MgZn₂As₂ (I4₁/acd, No. 142), temperature: 300
functional: Boltzmann equation in PET-MAD, on a structure that the potential relaxed and DFT didn't
relative coherence contribution to the lattice thermal conductivity at 300 K (BTE, machine-learned potential): 32.03 %
four-phonon scattering rate normalized to the total rate for heat-carrying phonons at 300 K (BTE with MLP force constants): 9.0 %
phonon MFP at 50% of cumulative κL at 300 K from the Boltzmann transport equation with an MLIP: 55.5 nm
lattice thermal conductivity along the a axis at 300 K from the Boltzmann transport equation with a machine learning interatomic potential: 1.30 W/mK
b-axis lattice thermal conductivity at 300 K (machine-learned interatomic potential, phonon BTE): 1.30 W/mK
c-axis phonon thermal conductivity κph at T = 300 K (Boltzmann transport equation, MLFF): 1.26 W/mK